First-principles data

crystal & theory & remark & electron work function [eV] \\
\hline
Cu(111) with Al in a quarter of its top layer & PBEsol & the added element's arrangement is assumed & 4.8 \\